Computed values

Q: What does PBEsol ΔSCF on r²SCAN+rVV10 geometries give for a Si atom (bonded to 3 O and C) of intact adsorbed (3-aminopropyl)triethoxysilane on dried amorphous SiO2, with strained, exposed Si and 1.4 free OH per nm² (coverage 0.69 per nm²) (remark: not checked against measurements; one small patch, and a learned potential made the glass; the surface is metastable, as it has a lower form)?
A: The core-level Si 2p3/2 binding-energy shift (relative to Si bonded to 3 O and C in gaseous APTES) is 0.89 eV.

Task: estimate the RPBE ΔSCF on r²SCAN+rVV10 geometries result for a Si atom (bonded to N and 3 C) of intact adsorbed SiMe3(NMe2) on bare Pt(111) slab (areal coverage of 0.94 per square nanometer) (remark: not checked against measurements).
Answer: core-level Si 2p3/2 binding-energy shift (relative to Si bonded to N and 3 C in gaseous SiMe3(NMe2), after adding the adsorbate-free surface's work function) 0.35 eV

Task: estimate the r²SCAN ΔSCF on r²SCAN+rVV10 geometries result for a Si atom (in C6H18N3Si; bonded to 3 N, and to N of the surface) of the adsorbed product of the step N-H* + SiH(NMe2)3 → N-Si(NMe2)3* + H2 on β-Si3N4(0001) with 6.0 NH2 and 6.0 NH per nm² (coverage 0.67 per nm²) (remark: not checked against measurements; the product may have lower forms).
Answer: core-level Si 2p3/2 binding-energy shift relative to Si bonded to H and 3 N in gaseous SiH(NMe2)3 -0.91 eV, initial-state part of the Si 2p3/2 shift (relative to Si bonded to H and 3 N in gaseous SiH(NMe2)3) 0.04 eV and final-state (screening) part of the Si 2p3/2 shift (relative to Si bonded to H and 3 N in gaseous SiH(NMe2)3) -0.95 eV

Q: What does HSE06 ΔSCF on r²SCAN+rVV10 geometries give for a Si atom (bonded to C and 3 Cl, and to O of the surface) of intact adsorbed SiMeCl3 on hydroxyl-covered monoclinic HfO<sub>2</sub>(-111) with OH densities of 2.3 nm⁻² (terminal) and 2.3 nm⁻² (bridging) (areal coverage of 0.76 per square nanometer) (remark: not checked against measurements; at best metastable, as a reacted form is lower)?
A: The core-level Si 2p3/2 binding-energy shift (relative to Si bonded to C and 3 Cl in gaseous SiMeCl3) is -0.96 eV.